formula	space group	method	result
Y₂AsO₂	I4/mmm, No. 139	SevenNet-l3i5 (machine-learned potential)	elastic constant C44 8.12 GPa; Poisson's ratio (Hill average) 0.339; longitudinal speed of sound in a polycrystal 4.440 km/s; transverse speed of sound in a polycrystal 2.192 km/s; elastic Debye temperature 276.0 K
Ge3C	P-6m2	PET-MAD-S 1.6 (machine-learned potential)	elastic constant C44 40.69 GPa; Poisson's ratio (Hill average) 0.247; longitudinal speed of sound in a polycrystal 5.309 km/s; transverse speed of sound in a polycrystal 3.075 km/s; elastic Debye temperature 391.2 K
LuPdCuSn	F4̄3m, No. 216	HSE06 hybrid DFT	elastic constant C44 50.43 GPa; Poisson's ratio (Hill average) 0.369; longitudinal speed of sound in a polycrystal 3.772 km/s; transverse speed of sound in a polycrystal 1.719 km/s; elastic Debye temperature 219.4 K
Ag2CuRu	P4mm	MACE-MPA-0 (machine-learned potential)	elastic constant C44 57.14 GPa; Poisson's ratio (Hill average) 0.346; longitudinal speed of sound in a polycrystal 4.109 km/s; transverse speed of sound in a polycrystal 1.994 km/s; elastic Debye temperature 268.4 K
Co₂Ag₃	R3̄m, No. 166	EAM (force field)	elastic constant C44 43.11 GPa; Poisson's ratio (Hill average) 0.345; longitudinal speed of sound in a polycrystal 4.588 km/s; transverse speed of sound in a polycrystal 2.231 km/s; elastic Debye temperature 303.7 K
SrIrGa₃	I4mm, No. 107	SevenNet-l3i5 (machine-learned potential)	elastic constant C44 13.67 GPa; Poisson's ratio (Hill average) 0.386; longitudinal speed of sound in a polycrystal 3.197 km/s; transverse speed of sound in a polycrystal 1.378 km/s; elastic Debye temperature 166.7 K
LaPdAs	I4₁md, No. 109	SevenNet-0 (machine-learned potential)	elastic constant C44 17.77 GPa; Poisson's ratio (Hill average) 0.396; longitudinal speed of sound in a polycrystal 3.930 km/s; transverse speed of sound in a polycrystal 1.632 km/s; elastic Debye temperature 193.3 K
Ba₃La₂Y₂O₉	R3, No. 146	MACE-MPA-0 (machine-learned potential)	elastic constant C44 28.48 GPa; highest zone-centre vibration of the computed cell 592.2 cm⁻¹; energy of mixing from Ba3Y4O9 and Ba3La4O9 in the R3 structure -5.913 meV/atom; Poisson's ratio (Hill average) 0.320; longitudinal speed of sound in a polycrystal 5.070 km/s; transverse speed of sound in a polycrystal 2.611 km/s
WPt4	I4/m	EAM (force field)	elastic constant C44 52.61 GPa; highest zone-centre vibration of the computed cell 145.1 cm⁻¹; Poisson's ratio (Hill average) 0.420; longitudinal speed of sound in a polycrystal 3.648 km/s; transverse speed of sound in a polycrystal 1.353 km/s; elastic Debye temperature 182.8 K
AgAlSn	F4̄3m, No. 216	HSE06 hybrid DFT	elastic constant C44 18.84 GPa; Poisson's ratio (Hill average) 0.412; longitudinal speed of sound in a polycrystal 3.642 km/s; transverse speed of sound in a polycrystal 1.409 km/s; elastic Debye temperature 169.7 K
HfTiMnRu	P4mm	PET-OMat-S (machine-learned potential)	elastic constant C44 54.80 GPa; Poisson's ratio (Hill average) 0.318; longitudinal speed of sound in a polycrystal 5.125 km/s; transverse speed of sound in a polycrystal 2.648 km/s; elastic Debye temperature 356.5 K
HgZn₃Se₃Te	P3m1, No. 156	PET-OMat-S (machine-learned potential)	elastic constant C44 17.72 GPa; Poisson's ratio (Hill average) 0.319; longitudinal speed of sound in a polycrystal 3.485 km/s; transverse speed of sound in a polycrystal 1.795 km/s; elastic Debye temperature 200.3 K
CuHg2GaTe4	I-42m	GGA-PBEsol	elastic constant C44 26.26 GPa; Poisson's ratio (Hill average) 0.328; longitudinal speed of sound in a polycrystal 3.206 km/s; transverse speed of sound in a polycrystal 1.620 km/s; elastic Debye temperature 173.2 K
RuCu₃	I4/mmm, No. 139	PET-MAD-S 1.6 (machine-learned potential)	elastic constant C44 102.9 GPa; Poisson's ratio (Hill average) 0.355; longitudinal speed of sound in a polycrystal 5.051 km/s; transverse speed of sound in a polycrystal 2.393 km/s; elastic Debye temperature 349.1 K
LuSc₃N₄	P4̄3m, No. 215	GGA-PBEsol	elastic constant C44 66.42 GPa; Poisson's ratio (Hill average) 0.366; longitudinal speed of sound in a polycrystal 6.254 km/s; transverse speed of sound in a polycrystal 2.878 km/s; elastic Debye temperature 393.5 K
WMo₅Pt₂	P4̄m2, No. 115	PET-OMat-S (machine-learned potential)	elastic constant C44 54.74 GPa; Poisson's ratio (Hill average) 0.362; longitudinal speed of sound in a polycrystal 5.047 km/s; transverse speed of sound in a polycrystal 2.346 km/s; elastic Debye temperature 314.0 K